Calculated properties

When orthorhombic SrInAs (Pnma, orthorhombic) is calculated with r2SCAN meta-GGA, the net magnetic moment μ is 0.00 μB per atom.
We ran r²SCANh on cubic antiperovskite Ca3SbN and found that its net magnetic moment μ is 0.00 μB per atom.
We ran r2SCAN meta-GGA on Gd2SbO2 (I4/mmm) and found that its net magnetic moment μ is 0.00 μB per atom.
When monoclinic Cu3MgNi4V16O48 (C2, monoclinic) is calculated with HSE06 hybrid DFT (remark: the magnetic order is undecided), the net magnetic moment μ is 0.15 μB per atom.